{"formula": "AlAs (aluminum arsenide)", "sg": "F-43m", "case": "pulled along [100] under a steady isostatic pressure of 8 GPa, otherwise free to deform, stress and strain zeroed after pressurization", "xc": "r²SCAN", "lateral strain ε_lat parallel to [010] at 1% axial extension [%]": -0.4, "lateral strain ε_lat parallel to [010] at 2.5% axial extension [%]": -0.9, "lateral strain ε_lat parallel to [010] at 5% axial extension [%]": -1.8, "lateral strain ε_lat parallel to [010] at 7.5% axial extension [%]": -2.6, "lateral strain ε_lat parallel to [010] at 10% axial extension [%]": -3.3, "lateral strain ε_lat parallel to [010] at 12.5% axial extension [%]": -4.0}